## BaBi2O4 [C2/m]
r²SCAN+D3(BJ) results
mean distance from Ba to its 7 nearest neighbours: 2.744 Å

## BaSrH2Br4 [Pm, #6]
r²SCAN results
mean distance from Ba to its 7 nearest neighbours: 3.155 Å
mean distance from Sr to its 7 nearest neighbours: 3.163 Å

## BaSrY2O5 [Cm, #8]
r²SCAN results
mean distance from Ba to its 7 nearest neighbours: 2.734 Å
mean distance from Sr to its 7 nearest neighbours: 2.659 Å

## Ba2MgGa2As4 [C2/m, #12]
r²SCAN results
mean distance from Ba to its 7 nearest neighbours: 3.395 Å

## BaSr3Ge2As4 [P21, #4]
r²SCAN results
mean distance from Ba to its 7 nearest neighbours: 3.369 Å
mean distance from Sr to its 7 nearest neighbours: 3.293 Å

## BaSr5In2Ga2Sn4 [C2, #5]
r²SCAN results
mean distance from Ba to its 7 nearest neighbours: 3.540 Å
mean distance from Sr to its 7 nearest neighbours: 3.536 Å

## BaCa3Pd2O6 [C2, #5]
r²SCAN results
mean distance from Ba to its 7 nearest neighbours: 2.666 Å
mean distance from Ca to its 7 nearest neighbours: 2.550 Å

## BaIn2O4 [P21/m]
HSE results
mean distance from Ba to its 7 nearest neighbours: 2.778 Å